DFT results

| formula | case | method | remark | ΔEB(Zn 2p) with respect to the pristine-film Zn average [eV] |
|---|---|---|---|---|
| low-density a-InGaZnO4 (ρ = 5.24 g/cm³) | Zn atom (neighbours O at 1.87, 1.90 and 1.92 Å; nearest metal Ga at 3.15 Å; 2.96 Å from the defect) at an O vacancy (charge +2; the missing O was bonded to 1 In and 2 Zn; nearest metals Zn at 2.2 Å, In at 2.4 Å, Zn at 3.0 Å, Ga at 3.1 Å and Ga at 3.2 Å) | LAK ΔSCF on r²SCAN geometries | not checked against measurements; a learned potential made the glass; without the cell's charged background, about 0.2 eV higher per unit of positive charge | 1.18 |